Simulation summary

According to r²SCAN+rVV10, RP-phase Sr5Ti4O13 with 1 Sn_Ti per 2 f.u. (C2 symmetry, relaxed to zero stress) (remark: not checked against measurements) has a largest displacement of O from its ideal site of 0.35 Å.
At the r²SCAN+rVV10 level, Ca-doped SrTiO3 perovskite (4 Ca replacing Sr per 8 f.u.) (one quasi-random supercell, (111)-oriented film, -2% epitaxial strain, P1 symmetry) (remark: not checked against measurements) shows a largest displacement of O from its ideal site of 0.41 Å.